Within r2SCAN, MgCu2SiTeSe3 (space group Cm) is found to have a percent a-axis strain at 1% volumetric strain of 0.31, a percentage b-axis strain at 1% volumetric strain of 0.28 and an axial strain εc (%) at a volume strain of 1% of 0.38.
Al8Cr4La (space group I4/mmm) was studied in r2SCAN, where its percent a-axis strain at 1% volumetric strain equals 0.31 and its axial strain εc (%) at a volume strain of 1% equals 0.38.
Sr2Nb2O7 (space group Cmc21) was studied in r2SCAN, where its percent a-axis strain at 1% volumetric strain equals 0.08, its percentage b-axis strain at 1% volumetric strain equals 0.60 and its axial strain εc (%) at a volume strain of 1% equals 0.31.
Within r2SCAN, ZnCdO2 (space group Pna21) is found to have a percent a-axis strain at 1% volumetric strain of 0.35, a percentage b-axis strain at 1% volumetric strain of 0.26 and an axial strain εc (%) at a volume strain of 1% of 0.39.
CuLaO3 (space group R-3c) was studied in r2SCAN, where its percent a-axis strain at 1% volumetric strain equals 0.35 and its axial strain εc (%) at a volume strain of 1% equals 0.30.
Within r2SCAN, kagome Sn2Fe3 (space group R-3m) is found to have a percent a-axis strain at 1% volumetric strain of 0.23 and an axial strain εc (%) at a volume strain of 1% of 0.55.
Within r2SCAN, Cd2BeO3 (space group Cmc21) is found to have a percent a-axis strain at 1% volumetric strain of 0.33, a percentage b-axis strain at 1% volumetric strain of 0.26 and an axial strain εc (%) at a volume strain of 1% of 0.41.
D019 GaFe3 was studied in r2SCAN (remark: In frozen waves, with the same functional and other k-points, the mode nearest to the one at 93 cm⁻¹ lies at 79, so that frequency is doubtful), where its percent a-axis strain at 1% volumetric strain equals 0.35 and its axial strain εc (%) at a volume strain of 1% equals 0.30.